Simulation summary

W diffusion along the Σ17 (530)[001] symmetric tilt grain boundary in bcc Mo | r2SCAN (remark: this method missed its lab check; may depend on the cell's width) | migration barrier of the W interstitial or interstitialcy (along [3-50]): 1.78 eV